First-principles data

According to r²SCAN, P on C's site in C in Fd-3m has a distance between P and its nearest neighbor C in the +1 charge state of 1.68 Å and an off-center displacement of P (charge state +1) of 0.00 Å.